First-principles data

Formula & Space group & Case & Theory & Remark & E$_{vac}$ − E$_{CBM}$ [eV] & experiment \\
\hline
Cd2PCl & R3m & (11-20) surface, 10.8 Å film & r²SCAN+D4 & - & 3.95 & - \\
CrPtTe4 & P-3m1 & (10-10) surface, 3.4 Å film & PBEsol & - & 4.38 & - \\
Pb3SSeTe (100) surface & No. 107 & 4.4 Å thick film & PBEsol & - & 3.56 & - \\
alpha-PtO$_{2}$ & P$\bar{3}$m1 & two-dimensional crystal, 1-layer-thick film & vdW-DF-C09 & - & 5.51 & - \\
BN & Fmm2 & two-dimensional crystal, 1-layer-thick film & r2SCAN & - & 0.80 & BN (cubic, F-43m): electron affinity -0.3 eV \\
alpha-RbAlF4 & P4/mbm & (100) surface, 5.2 Å film & r2SCAN & - & 1.17 & - \\
ordered InTe$_{0.75}$S$_{0.25}$ & - & two-dimensional crystal & HSE06 & doubtful & 3.50 & - \\
quartz (SiO$_{2}$) & P3$_{2}$21 & (0001) slab, film 16.3 angstroms in thickness & PBE+D3(BJ) & - & 4.10 & SiO2 (phase not stated): electron affinity 0.9 eV \\
Sc4YN5 & C2/m & (100) surface, 14.1 Å film & r2SCAN & - & 3.31 & - \\
wurtzite CdSe & P63mc & (11-20) surface, 8.6 Å film & PBEsol+D3(BJ) & - & 4.31 & CdSe (P63mc): electron affinity 4.95 eV (approximate value) \\
Mg3SSeTe & P3m1 & (11-20) surface, 4.3 Å film & PBEsol & - & 3.15 & - \\
hexagonal GeO$_{2}$ & - & (0001) slab, film 17.1 angstroms in thickness & PBEsol & - & 5.14 & - \\
Bi$_{2}$O$_{2}$Se & I4/mmm & (101) slab, film 3.7 angstroms in thickness & HSE06@PBE & - & 3.29 & - \\
CuBiOTe & P4/nmm & (100) surface, 8.0 Å film & PBEsol & - & 3.72 & - \\
In$_{2}$O$_{2}$ClBr & Pmm2 & two-dimensional crystal, 1-layer-thick film & HSE06@PBE & doubtful & 4.78 & - \\
SnGeSe4 & P2/m & sheet, 1 layer & optB86b-vdW & - & 5.66 & - \\